| formula | method | remark | E_seg relative to the most stable bulk Ir site (negative = bound) [eV] |
|---|---|---|---|
| N diffusion along the Σ11 (113)[1-10] symmetric tilt grain boundary in fcc Ir | RPBE | the same calculation in r2SCAN missed its lab check | -0.43 |